Calculated properties

[r²SCAN] Ge1 Pd2 Y1 [Pnma]: density of states at the Fermi level = 0.34 per eV per atom
[r²SCAN] Ge1 Rh1 Ru1 Sc1 [F-43m]: average QTAIM charge of Sc = 1.51 e, average QTAIM charge of Ru = -0.73 e, average QTAIM charge of Rh = -0.84 e, average QTAIM charge of Ge = 0.06 e
[r²SCAN] Er5 Si4 [P21/c]: partial DOS of Er 5d states at EF per eV and Er atom = 0.62, partial DOS of Si 3p states at EF per eV and Si atom = 0.14
[r²SCAN] NiRuGe4 [I4/mcm]: electron occupation of the 4p subshell per germanium atom = 2.6, DOS-weighted average of E − EF over occupied Ge 4p states = -4.20 eV
[r²SCAN] Ni1 Sc5 Te2 [Pbam]: average QTAIM charge of Sc = 1.28 e, average QTAIM charge of Ni = -2.71 e, average QTAIM charge of Te = -1.86 e
[r2SCAN+rVV10] As4 Sn3 [P-43m]: average QTAIM charge of Sn = 0.71 e, average QTAIM charge of As = -0.53 e
[r²SCAN] Au4 Si2 Sr3 [C2/m]: shear modulus of elasticity = 28.3 GPa, modulus of elasticity in tension = 73.8 GPa, lateral contraction ratio ν = 0.31, calculated density = 8.17 g/cc, incompressibility K = 58.9 GPa, universal anisotropy = 0.46
[r²SCAN] C1 Co2 Pr2 Si1 [Immm]: elastic stiffness constant C11 = 200 GPa, elastic stiffness constant C12 = 102 GPa, elastic stiffness constant C13 = 75.8 GPa, elastic stiffness constant C22 = 214 GPa, elastic stiffness constant C23 = 20.6 GPa, elastic stiffness constant C33 = 159 GPa